First-principles data

| Crystal | Space group | System | Functional | Remark | Surface energy [J/m2] |
|---|---|---|---|---|---|
| CaRu$_2$Ga$_3$ | Cmcm, orthorhombic | (110) face, 18.1 Å thick layer | r2SCAN+SOC | doubtful: it includes the strain energy of another functional's geometry | 1.43 |
| PdPb$_2$ | I4/mcm, tetragonal | (100) face, 6.9 Å thick layer | rev-vdW-DF2 | doubtful: it includes the strain energy of another functional's geometry | 0.60 |
| Mg$_3$Ir$_2$Ag | P4/mmm, tetragonal | (110) face, 11.2 Å thick layer | r²SCAN | - | 1.59 |
| Mg$_6$Pt$_5$Ag | P2/m, monoclinic | (001) face, 20.5 Å thick layer | BLYP | doubtful: it includes the strain energy of another functional's geometry | 0.85 |
| BeHgS$_2$ | R3m, rhombohedral | (11-20) face, 7.5 Å thick layer | HSE06 | - | 0.08 |
| ordered Rb$_{0.8}$K$_{0.2}$I | I4/mmm, tetragonal | (110) face, 14.5 Å thick layer | PBEsol | - | 0.09 |
| MgPbS$_2$ | R-3m, rhombohedral | (11-20) face, 5.8 Å thick layer | HSE06 | - | 0.66 |
| Pd$_6$SnSb$_2$ | P-62m, hexagonal | (10-10) face, 12.9 Å thick layer | PBEsol | - | 1.19 |
| Cd$_3$ZnS$_2$Te$_2$ | P3m1, trigonal | (11-20) face, 8.5 Å thick layer | N12-SX | doubtful: it includes the strain energy of another functional's geometry | 0.19 |
| YScIn$_2$N$_4$ | P4mm, tetragonal | (110) face, 7.0 Å thick layer | PBEsol | - | 0.96 |
| Rb$_2$TeSe$_2$ | Cmc2$_1$, orthorhombic | (110) face, 19.0 Å thick layer | HSE06 | - | 0.15 |
| IrCo$_2$Pt | R-3m, rhombohedral | (11-20) face, 5.3 Å thick layer | PBEsol | - | 2.69 |
| Mg$_8$Ag$_2$In | Imm2, orthorhombic | (010) face, 14.2 Å thick layer | WC | doubtful: it includes the strain energy of another functional's geometry | 0.80 |
| cubic potassium germanium fluoride | - | (110) face, 8.7 Å thick layer | WC | doubtful: it includes the strain energy of another functional's geometry | 0.20 |
| HfAg | P4/nmm, tetragonal | (001) face, 19.6 Å thick layer | GAM | - | 3.30 |
| TiGeO$_4$ | P2$_1$/c, monoclinic | (001) face, 9.8 Å thick layer | AM05 | doubtful: it includes the strain energy of another functional's geometry | 1.11 |